| compound | space group | case | theory | remark | result |
|---|---|---|---|---|---|
| Ga$_2$O$_3$ | #12 | β-Ga2O3 structure, b < c < a, β = 104°, uniaxial strain perpendicular to (100), in-plane lattice parameters fixed | r²SCAN | - | lowest phonon frequency at 6% tensile strain (small-supercell wavevectors, translational modes excluded, negative if imaginary) 3.18 THz; lowest phonon frequency at 7.5% tensile strain (small-supercell wavevectors, translational modes excluded, negative if imaginary) 2.92 THz |
| clean α-Al$_2$O$_3$(0001) surface | - | band of the Hf-Cl stretch of Cl bonded to Hf (one mode per cell) at the reacting site after the step HfCl4 → HfCl3* + Cl*, 1.4 nm² surface cell | r2SCAN+rVV10 | the product may have lower forms; less sure, as it couples to atoms that were held | contribution of the assigned motion to the band 70 % |
| oxygen vacancy near the a-Hf$_{0.5}$Zr$_{0.5}$O$_2$/a-SiO$_2$ interface | - | with the Fermi level at the a-Hf$_{0.5}$Zr$_{0.5}$O$_2$ VBM and O$_2$ molecules as reference state, 3.1 Å into a-SiO$_2$ from interface 1, 2 silicon neighbors | r²SCAN | one site in one model; not checked against measurements | formation energy for a defect charge of 0 6.18 eV |
| NaCl | #225 | cleavage fracture on (111) planes, split across an interplanar gap of 1.62 Å, exposing sodium on one face and chlorine on the opposite face | r²SCAN | not checked against measurements | maximum traction under rigid separation 12.4 GPa; displacement jump at peak traction 1.400 Å |
| amorphous InGaZnO4 with 6.9 OH per nm² | - | surface O atom (bonded to Zn and Ga, and to Mo of the adsorbate; 0.6 Å below the adsorbate-free surface's top heavy atom) beside reacted MoO2Cl2 (split into ClMoO2 (on O) and Cl (on Ga)), coverage 0.86 per nm² | r2SCAN on r2SCAN+rVV10 geometries | one small patch, and a learned potential made the glass; the surface is metastable, as it has a lower form; other products may be lower | O Bader charge (ground state) -1.14 e; QTAIM charge of O in the presence of the core hole, including the hole's charge -0.74 e |
| amorphous SiO$_2$ surface with an OH density of 4.1 nm⁻² | - | reaction O-SiH(NMe2)2* + H2O → O-SiH(NMe2)(OH)* + HNMe2 (co-reactant's ligand exchange; following O-H* + SiH(NMe2)3 → O-SiH(NMe2)2* + HNMe2; the grafted Si is bonded to one O of the surface), 1.45 nm² supercell | r2SCAN+rVV10 | not checked against measurements; one patch of a glass that a learned potential made | reactant adsorption energy (negative if bound) -0.55 eV; energy of the separated products relative to the separated reactants -0.30 eV |
| monoclinic HfO$_2$ | - | pair made of a Hf vacancy and a Si atom occupying a Hf lattice site (V$_{Hf}$–Si$_{Hf}$), charge -4, C1 symmetry, local vibrational mode: the 2nd highest of 3, mainly a stretch of O-Si | PBEsol at r2SCAN's lattice | its lab check passed, but had no case like this | mode frequency (harmonic) 1011 cm⁻¹ |
| amorphous indium-gallium oxide (1:1 In:Ga) | - | pristine structure | HSE06 on r2SCAN geometries | such values missed their lab check; a learned potential made the glass | average absolute oxygen-17 quadrupole coupling constant C_Q (mean of 4 quenched samples) 4.37 MHz; minimum over 4 quenched structures of the average absolute quadrupolar coupling C_Q for ¹⁷O 4.19 MHz; site-averaged absolute NQCC (C_Q) of O-17, maximum among 4 quenched structures 4.62 MHz; scatter (1σ) of the mean size of the quadrupole coupling C_Q of ¹⁷O (over 4 quenched samples) 0.18 MHz; mean size of the quadrupole coupling C_Q of ⁷¹Ga (mean over 4 quenched samples) 16.8 MHz; mean size of the quadrupole coupling C_Q of ⁷¹Ga (lowest of 4 quenched samples) 15.9 MHz |